Computed values

compound, symmetry, system, functional, density of electronic states g(E) within roughly 0.2 eV on either side of the Fermi level [states/eV per atom], mean carrier speed at the Fermi energy [10⁵ m/s]
hcp Ag, P63/mmc, -1% biaxial strain in the (0001) plane, LDA (VWN), 0.287, 13.00
ZrNbCN, P4/mmm, -, DFT (PBEsol), 0.358, 7.888